Calculated properties

PBEsol predicts that In-site Pb (site 2 of 2) in Ni6In2SnSb [P2] (1 out of 6) has a ΔE_sub of 0.38 eV.
PBEsol gives Mg-site Ag in BaMgCu2 [R-3m] (1 out of 8) a ΔE_sub of -0.06 eV.
PBEsol predicts that a neutral U vacancy in K2UO4 [I4/mmm] (35-atom cell, from the pure elements) has a defect formation enthalpy ΔHf of 20.60 eV.
HSE06 predicts that O-site Br (next to 4 La) in La2Sn2O7 pyrochlore (1 out of 28) (remark: doubtful: it includes the strain energy of another functional's geometry) has a ΔE_sub of 9.12 eV.